DFT (r2SCAN) run on Zr4YLa3O14 (R-3m) finished: hole mass (in the ab plane) = 1.7 m_e, hole mass (along c) = 2.3 m_e
DFT (r2SCAN) run on Al3YLa2 (Cmmm) finished: plasma frequency = 3.13 eV, rms Fermi velocity = 5.41 ×10⁵ m/s, resistivity times mean free path = 29.5 ×10⁻¹⁶ Ω m², lowest plasma frequency = 2.88 eV, highest plasma frequency = 3.30 eV, resistivity times mean free path along best axis = 26.7 ×10⁻¹⁶ Ω m²
DFT (r2SCAN) run on YCa3B24 (Cmmm) finished: bulk modulus = 162 GPa
r²SCAN+rVV10 run on PtGe2Te2S2 (C2/m) finished: nearest neighbours (Ge–S) = 2.33 Å, nearest neighbours (Pt–Ge) = 2.50 Å, nearest neighbours (Pt–Te) = 2.65 Å
DFT (r2SCAN) run on Ca5Ge2P (Pbam) finished: volume = 27.9 Å³/atom
DFT (r2SCAN) run on Ga3Ca7N2 (Cmmm) finished: states at the Fermi level per eV per atom of its element (Ca 3d) = 0.31, states at the Fermi level per eV per atom of its element (Ga 4s) = 0.020, states at the Fermi level per eV per atom of its element (Ga 4p) = 0.96, states at the Fermi level per eV per atom of its element (N 2p) = 0.085
DFT (r2SCAN) run on La2Sc2Ge2H (I4/mmm) finished: interband ε2 (0.5 eV) = 22, interband ε2 (0.75 eV) = 18, interband ε2 (1 eV) = 16, interband ε2 (1.25 eV) = 14, interband ε2 (1.5 eV) = 18, interband ε2 (2 eV) = 16
DFT (r2SCAN) run on MgCu2SbS4 (I-42m) finished: plasma frequency = 1.75 eV, rms Fermi velocity = 2.45 ×10⁵ m/s, resistivity times mean free path = 40.0 ×10⁻¹⁶ Ω m², lowest plasma frequency = 1.29 eV, highest plasma frequency = 1.95 eV, resistivity times mean free path along best axis = 33.9 ×10⁻¹⁶ Ω m²